Simulation summary

1. Mg3Si2 in P4/mbm, point defect As_Si, 1 in 16: r2SCAN+SOC DOS within ~0.4 eV of E_F 0.284 states/eV per atom